Calculated properties

| compound | symmetry | system | functional | remark | a_iso(⁷Li) [MHz] | dipolar HFCC A_dip of ⁷Li (A∥ = A_iso + 2A_dip) [MHz] | ⁷Li quadrupole coupling constant (QCC) [MHz] | site spin magnetisation (Voronoi-cell integration) [electrons] |
|---|---|---|---|---|---|---|---|---|
| 2H-AlN | - | germanium-lithium pair (Ge_Al–Li_Al), charge +1, spin 1, about C1 symmetry, nucleus: Li with 4 N at 1.90 to 2.30 Å, part of the defect, 2.17 Å from the atom with the most spin | r²SCAN on HSE06 geometries | the ground state is unsure | -6.55 | -1.47 | 0.37 | 0.064 |
| beta-Ga2O3 | - | lithium-titanium pair (Li_Ga–Ti_Ga), charge +2, spin 3/2, on the Ga site with 4 O at a mean 1.84 Å and the Ga site with 6 O at a mean 2.00 Å, about Cs symmetry, nucleus: Li with 4 O at 1.84 to 1.93 Å, part of the defect, 1.93 Å from the atom with the most spin | r²SCAN on HSE06 geometries | the ground state is unsure | -3.17 | -0.70 | 0.07 | -0.010 |
| wurtzite GaN | P6_3mc, hexagonal | lithium-phosphorus pair (Li_Ga–P_N), charge +1, spin 1/2, about C1 symmetry, nucleus: Li with 3 N at 1.88 to 2.00 Å, 1 P at 2.28 Å and 3 Ga at 2.49 to 2.72 Å, part of the defect, 2.28 Å from the atom with the most spin | r²SCAN on HSE06 geometries | this charge is never the stable one | 7.68 | 1.01 | -0.41 | 0.018 |
| MgO | Fm-3m, cubic | lithium-vacancy pair (Li_Mg–Va_Mg), charge -1, spin 1, about C2v symmetry, nucleus: Li with 6 O at 2.08 to 2.24 Å, part of the defect, 2.22 Å from the atom with the most spin | DD-PBE0 on HSE06 geometries | - | -1.32 | -1.15 | 0.04 | -0.006 |